Within r2SCAN+rVV10, the reaction Si-H* + HfCp(NMe2)3 → Si-Hf(C5H5)(NMe2)2* + HNMe2 (HfCp(NMe2)3 = (cyclopentadienyl)tris(dimethylamido)hafnium) on dimerized (100) face of Si₀.₅Ge₀.₅ (2×1 reconstruction, every dimer atom singly H-terminated) (1.22 nm² supercell) (remark: this method missed its lab check on barriers; one random arrangement of the alloy) is found to have an activation barrier from the adsorbed state of 0.56 eV and an energy of the transition state with respect to the separated reactants of -0.12 eV.

Within transition-state theory on ωB97M-V//r2SCAN+rVV10, the reaction Ru(tmm)(CO)3 → Ru(tmm)(CO)2* + CO (Ru(tmm)(CO)3 = tricarbonyl(trimethylenemethane)ruthenium) at a full inhibitor layer of (dimethylamino)trimethylsilane (bound by SiMe3(NMe2) + H* → SiC3H9* + C2H7N; 3.1 per nm²) on hydroxylated monoclinic HfO2(-111), with 2.3 terminal OH and 2.3 bridging OH per nm² (1.31 nm² cell, gas at 10 Pa) (remark: not checked against measurements; from a constrained structure, not a true saddle; with estimated vibrations) is found to have an Arrhenius activation energy of the surface reaction starting from the adsorbed state at 250 °C of 4.53 eV, a log10(k/s⁻¹) from the adsorbed state at 250 °C of -30.8 and a log10 of the reaction probability per impingement at T = 250 °C of -44.8.

The reaction HfCp(NMe2)3 → C11H22HfN3* + H* (by C-H scission; HfCp(NMe2)3 = (cyclopentadienyl)tris(dimethylamido)hafnium) at a full inhibitor layer of butanoic acid (bound by nPrCOOH → C4H7O2* + ½ H2; 6.1 per nm²), less one molecule per cell, on bare Cu(111) (1.48 nm² cell, gas at 10 Pa) was studied in transition-state theory on rev-vdW-DF2//r2SCAN+rVV10 (remark: not checked against measurements; a higher saddle may lie on the way; an unconfirmed saddle; the inhibitors move aside, over an unknown barrier; with estimated vibrations), where its Arrhenius activation energy of the surface reaction starting from the adsorbed state at 250 °C equals 2.95 eV, its log10(k/s⁻¹) from the adsorbed state at 250 °C equals -15.7 and its log10 of the reaction probability per impingement at T = 250 °C equals -30.9.

The reaction O-H* + NiCp2 → O-Ni(C5H5)* + CpH (NiCp2 = bis(cyclopentadienyl)nickel) on model SiOCH: methylated a-SiO₂, 2.8 Si-CH₃ nm⁻², 1.4 OH nm⁻² (1.45 nm² supercell) was studied in optB88-vdW//r2SCAN+rVV10 (remark: r2SCAN+rVV10 missed its lab check on barriers; one patch of a glass that a learned potential made; the slab may have a lower form), where its activation barrier from the adsorbed state equals 0.83 eV and its energy of the transition state with respect to the separated reactants equals 0.04 eV.

The reaction [C6H5S]* + Mo(CO)6 → [C6H5S]Mo(CO)5* + CO at a full inhibitor layer of benzenethiol (bound by PhSH → C6H5S* + ½ H2; 2.8 per nm²) on bare (100) face of TiN (10 Pa gas pressure, 1.78 nm² cell) was studied in transition-state theory on rev-vdW-DF2//r2SCAN+rVV10 (remark: not checked against measurements; an unconfirmed saddle; its electronic state is in doubt; the separated products may be too high; with estimated vibrations), where its lg(r_net / s⁻¹) per site, competing pathways excluded, T = 150 °C equals -11.8, its lg(r_net / s⁻¹) per site, competing pathways excluded, T = 250 °C equals -9.9 and its lg(r_net / s⁻¹) per site, competing pathways excluded, T = 350 °C equals -8.6.

Within transition-state theory on r2SCAN+rVV10, the reaction MoOCl3* + H2 → MoHOCl2* + HCl on (0001)-oriented AlN (uppermost Al sites ¾ NH₂, ¼ NH₃) with N-bound MoOCl₃ left by HCl elimination between MoOCl₄ and a surface N-H group (10 Pa gas pressure, 1.00 nm² cell) (remark: not checked against measurements; the polar slab has an unscreened field; the precursor's own reaction is doubtful) is found to have a log₁₀ of the Arrhenius prefactor for the surface reaction starting from the adsorbed state, in s⁻¹, at 250 °C of 10.7, a log k_b (base 10, backward reaction, s⁻¹) at 250 °C of 8.4 and an E_a for desorption of the gaseous product (Arrhenius, 250 °C) of 0.40 eV.

The reaction [C4H7O]* + MoF6 → F* + [C4H7O]MoF5* at a full inhibitor layer of butanal (bound by butanal → C4H7O* + ½ H2; 5.9 per nm²) on bare Mo(110) slab (10 Pa gas pressure, 1.54 nm² cell) was studied in transition-state theory on optB88-vdW//r2SCAN+rVV10 (remark: not checked against measurements; each molecule is taken to wait as the bound ion; from a constrained structure, not a true saddle; other bonds change too; the adsorbed precursor is ionized, so this holds only at about one per cell; the top may be a constrained point on the way into the layer; with estimated vibrations), where its log10(k/s⁻¹) from the adsorbed state at 400 °C equals 1.0.

The reaction [C5HF6O2]* + Ru(tmm)(CO)3 → [C5HF6O2]Ru(tmm)(CO)2* + CO (Ru(tmm)(CO)3 = tricarbonyl(trimethylenemethane)ruthenium) at a full inhibitor layer of hexafluoroacetylacetone (enol) (bound by Hhfac → C5HO2F6* + ½ H2; 2.5 per nm²) on bare Ru(0001) (1.57 nm² cell, gas at 10 Pa) was studied in transition-state theory on r2SCAN+rVV10 (remark: not checked against measurements; from a constrained structure, not a true saddle; the final products' energy is unknown; with estimated vibrations), where its lg(r_net / s⁻¹) per site, competing pathways excluded, T = 150 °C equals -33.6, its lg(r_net / s⁻¹) per site, competing pathways excluded, T = 250 °C equals -27.5 and its lg(r_net / s⁻¹) per site, competing pathways excluded, T = 350 °C equals -23.2.

The reaction C2H3O2* → C2H3O* + O* at a full inhibitor layer of acetic acid (bound by AcOH → C2H3O2* + ½ H2; 5.2 per nm²) on distorted bare cubic TaN(100) surface (1.54 nm² supercell) was studied in r2SCAN+rVV10 (remark: a structure isn't fully relaxed; the ideal slab's distortion is peculiar to this cell), where its C–O separation at the saddle point for the bond that breaks equals 1.89 Å and its TS imaginary frequency (lower bound) equals 341 cm⁻¹.

Within optB88-vdW//r2SCAN+rVV10, the reaction O-H* + Ru(acac)2(CO)2 → O-Ru(acac)(CO)2* + Hacac (Ru(acac)2(CO)2 = bis(acetylacetonato)dicarbonylruthenium) on amorphous Al₂O₃ surface with an OH density of 7.2 nm⁻² (2.22 nm² supercell) (remark: r2SCAN+rVV10 missed its lab check on barriers; one patch of a glass that a learned potential made; the slab has a lower form) is found to have an activation barrier from the adsorbed state of 1.75 eV and an energy of the transition state with respect to the separated reactants of 0.09 eV.

The reaction Hf(MeCp)2Me2 → Hf(MeCp)2Me* + Me* (Hf(MeCp)2Me2 = dimethylbis(methylcyclopentadienyl)hafnium) on Ru(0001) surface covered by disordered RuO₂ with 3.8 OH/nm² (Ru native-oxide model) (10 Pa gas pressure, 1.57 nm² cell) was studied in transition-state theory on r2SCAN+rVV10 (remark: this method missed its lab check on sticking probabilities; no saddle was found; one patch of a glass that a learned potential made; the product can fall back, so it assumes a further step that takes 1 s), where its lg(r_net / s⁻¹) per site, competing pathways excluded, T = 150 °C equals 4.1, its lg(r_net / s⁻¹) per site, competing pathways excluded, T = 250 °C equals 4.1, its lg(r_net / s⁻¹) per site, competing pathways excluded, T = 350 °C equals 4.0 and its lg(r_net / s⁻¹) per site, competing pathways excluded, T = 450 °C equals 2.8.

Within r2SCAN+rVV10, tetrakis(dimethylamido)hafnium adsorbed on a full inhibitor layer of butylphosphonic acid (bound by BuPO3H2 + OH* → PC4H10O3* + H2O; 1.4 per nm²) on amorphous WO3 with 4.1 OH per nm² (a model of tungsten's native oxide) (1.46 nm² cell) (remark: not checked against measurements; one patch of a glass that a learned potential made) is found to have a non-dissociative adsorption energy (negative if bound) of -1.50 eV.

Within optB88-vdW//r2SCAN+rVV10, the reaction Ru(cymene)(chd) → C16H21Ru* + H* (by C-H scission; Ru(cymene)(chd) = (1,3-cyclohexadiene)(p-cymene)ruthenium) on bare Pt(111) slab (1.07 nm² supercell) (remark: not checked against measurements; its electronic state is in doubt) is found to have a reaction energy from the separated reactants to the adsorbed products of -2.27 eV.

The reaction Hf(MeCp)2Me2 → C14H19Hf* + H* (by C-H scission; Hf(MeCp)2Me2 = dimethylbis(methylcyclopentadienyl)hafnium) at a full inhibitor layer of aniline (bound by aniline → C6H6N* + ½ H2; 2.7 per nm²) on bare W(110) slab (1.48 nm² supercell) was studied in rev-vdW-DF2//r2SCAN+rVV10 (remark: not checked against measurements), where its energy of the transition state with respect to the separated reactants equals 0.71 eV, its activation barrier from the adsorbed state equals 1.46 eV, its E_TS(inhibited) − E_TS(uninhibited), each at its best site equals 2.78 eV and its reaction energy from the separated reactants to the adsorbed products equals -0.07 eV.

The reaction Cl* + Hf(NEtMe)4 → NEtMe* + HfCl(NEtMe)3 (Hf(NEtMe)4 = tetrakis(ethylmethylamido)hafnium) on Si(100)-(2×1), with one Cl on each dimer atom (1.18 nm² cell, gas at 10 Pa) was studied in transition-state theory on r2SCAN+rVV10 (remark: this method missed its lab check on sticking probabilities; a lower path may exist; an electron probably moves on adsorption; crowded by its periodic images), where its lg(r_net / s⁻¹) per site, competing pathways excluded, T = 150 °C equals -13.2, its lg(r_net / s⁻¹) per site, competing pathways excluded, T = 250 °C equals -11.7, its lg(r_net / s⁻¹) per site, competing pathways excluded, T = 350 °C equals -10.6 and its lg(r_net / s⁻¹) per site, competing pathways excluded, T = 450 °C equals -9.8.

Within transition-state theory on rev-vdW-DF2//r2SCAN+rVV10, the reaction Ru(cymene)(chd) → Ru(cymene)* + chd (Ru(cymene)(chd) = (1,3-cyclohexadiene)(p-cymene)ruthenium) on hydroxylated m-ZrO₂(-111) slab carrying 4.5 bridging OH per nm² (10 Pa gas pressure, 1.33 nm² cell) (remark: this method missed its lab check on sticking probabilities; a higher saddle may lie on the way; a lower path may exist; an approximate top, which may be no true saddle; crowded by its periodic images; other bonds change too) is found to have an Arrhenius activation energy of the surface reaction starting from the adsorbed state at 250 °C of 2.45 eV, a log10(k/s⁻¹) from the adsorbed state at 250 °C of -9.3, a log k_b (base 10, backward reaction, s⁻¹) at 250 °C of 3.0 and a log10 of the reaction probability per impingement at T = 250 °C of -20.0.

The reaction Ru(C5H5)Et(CO)2* + H2 → RuH(C5H5)(CO)2* + C2H6 on amorphous Si3N4 with 4.3 NH2 and 4.3 NH per nm², carrying the product of RuCpEt(CO)2 → RuC9H10O2* (with new covalent bonds) (1.16 nm² cell) was studied in HSE06-D3(BJ)//r2SCAN+rVV10 (remark: not checked against measurements; a higher saddle may lie on the way; an approximate top, which may be no true saddle; its edge-sharing tetrahedra may be unusually reactive; one patch of a glass that a learned potential made; the reference surface relaxed to a lower form; the slab has a lower form), where its energy of the transition state with respect to the separated reactants equals 1.79 eV.

H2 adsorbed on surface product of (t-BuN)2Mo(NMe2)2 + O-H* → O-Mo(N-t-Bu)2(NMe2)* + NHMe2 on a-Ta₂O₅ with 4.7 OH sites per square nanometer (1.27 nm² supercell) was studied in transition-state theory on ωB97M-V//r2SCAN+rVV10 (remark: not checked against measurements; one patch of a glass that a learned potential made; the reference surface relaxed to a lower form; the slab has a lower form), where its log10 of the molecular desorption rate constant in s⁻¹ at 150 °C equals 12.9, its log10 of the molecular desorption rate constant in s⁻¹ at 250 °C equals 12.9, its log10 of the molecular desorption rate constant in s⁻¹ at 350 °C equals 12.9 and its log10 of the molecular desorption rate constant in s⁻¹ at 450 °C equals 12.8.

The initial uptake of tetrakis(ethylmethylamido)hafnium with no inhibitor on bare cubic TaN(100), distorted versus amorphous SiO2 with 4.1 OH per nm² (precursor at 10 Pa) was studied in transition-state theory on rev-vdW-DF2//r2SCAN+rVV10 (no better than guessing on published processes) (remark: this method missed its lab check on sticking probabilities; first steps on ideal surfaces, not a film's selectivity; one patch of a glass that a learned potential made; the slab has a lower form; this approach missed its lab check on selectivity; uptake on SiO2 may be too high; uptake on TaN(100) may be too high), where its orders of magnitude in uptake-rate ratio, TaN(100) over SiO₂, at 150 °C equals 0.0, its orders of magnitude in uptake-rate ratio, TaN(100) over SiO₂, at 250 °C equals 0.0 and its orders of magnitude in uptake-rate ratio, TaN(100) over SiO₂, at 350 °C equals 0.0.

The reaction O-H* + HfCl4 → O-HfCl3* + HCl at a full inhibitor layer of butanethiol (bound by BuSH + OH* → C4H9S* + H2O; 5.8 per nm²) on hydroxylated h-La₂O₃(0001) with 10.0 OH nm⁻² (10 Pa gas pressure, 1.20 nm² cell) was studied in transition-state theory on optB88-vdW//r2SCAN+rVV10 (remark: not checked against measurements; a higher saddle may lie on the way; from a constrained structure, not a true saddle; other bonds change too; the slab has a lower form; the surface has many forms, and lower ones may exist; with estimated vibrations), where its Arrhenius activation energy of the surface reaction starting from the adsorbed state at 250 °C equals 2.24 eV, its log10(k/s⁻¹) from the adsorbed state at 250 °C equals -9.3 and its log10 of the reaction probability per impingement at T = 250 °C equals -22.3.

The reaction Si-H* + MoCl5 → Si-MoCl4* + HCl on 4H-SiC(0001), with one H on each top Si atom (0.98 nm² cell) was studied in r2SCAN+rVV10 (remark: not checked against measurements; on the hexagonally stacked one of this polytype's two terraces), where its reaction energy from the separated reactants to the separated products equals 1.62 eV.

The initial uptake of tetrakis(dimethylamido)hafnium with no inhibitor on bare W(110) versus hydroxylated rutile SnO2(110), with 4.7 terminal OH and 4.7 bridging OH per nm² (precursor at 10 Pa) was studied in transition-state theory on optB88-vdW//r2SCAN+rVV10 (no better than guessing on published processes) (remark: r2SCAN+rVV10 missed its lab check on sticking probabilities; first steps on ideal surfaces, not a film's selectivity; this approach missed its lab check on selectivity; uptake on SnO2 may be too high; uptake on W(110) may be too high), where its log10 of the uptake rate ratio of W(110) to SnO₂ at 150 °C equals 0.0, its log10 of the uptake rate ratio of W(110) to SnO₂ at 250 °C equals 0.0 and its log10 of the uptake rate ratio of W(110) to SnO₂ at 350 °C equals 0.0.

Within rev-vdW-DF2//r2SCAN+rVV10, the reaction O-H* + HfCl4 → O-HfCl3* + HCl at a full inhibitor layer of bis(dimethylamino)dimethylsilane (bound by SiMe2(NMe2)2 + H* → SiC4H12N* + C2H7N; 2.0 per nm²), less one molecule per cell, on a-MoO₃ with 4.1 OH/nm² (Mo native oxide model) (1.46 nm² supercell) (remark: not checked against measurements; an unconfirmed saddle; one patch of a glass that a learned potential made) is found to have an energy of the transition state with respect to the separated reactants of -0.56 eV, an activation barrier from the adsorbed state of 0.45 eV and an E_TS(inhibited) − E_TS(uninhibited), each at its best site of -0.07 eV.

Within transition-state theory on HSE06-D3(BJ)//r2SCAN+rVV10, HfCl4 adsorbed on a full inhibitor layer of butanethiol (bound by BuSH + OH* → C4H9S* + H2O; 5.7 per nm²), less one molecule per cell, on OH-covered wurtzite CoO(0001) (5.7 bridging OH/nm²) as a model for the native oxide on Co (1.40 nm² supercell) (remark: not checked against measurements; with estimated vibrations) is found to have a log10 of the molecular desorption rate constant in s⁻¹ at 150 °C of 4.7, a log10 of the molecular desorption rate constant in s⁻¹ at 250 °C of 7.2 and a log10 of the molecular desorption rate constant in s⁻¹ at 350 °C of 8.9.